{"formula": "a-InGaZnO₄ at a low density of 4.75 g/cm³", "case": "In atom (neighbours O at 1.99, 2.03, 2.07 and 2.15 Å; nearest metal Ga at 2.90 Å; 4.58 Å from the defect) at an O vacancy (charge +1; the missing O was bonded to 1 In, 1 Ga and 1 Zn; nearest metals Zn at 1.9 Å, In at 2.1 Å, Ga at 2.1 Å, Ga at 3.1 Å and Zn at 3.7 Å)", "xc": "r²SCAN", "remark": "not checked against measurements; a learned potential made the glass; this method's Ga and In couplings were 30 to 70% too small in two measured radicals; the isotropic part lacks core polarization; this form is never the stable one in HSE06", "isotropic ¹¹⁵In HFCC [MHz]": 39.1, "¹¹⁵In A-tensor principal value (smallest by absolute value) [MHz]": 36.5, "principal value of A(¹¹⁵In) with the second-largest magnitude [MHz]": 37.7, "¹¹⁵In HFCC (largest-magnitude principal component) [MHz]": 43.1}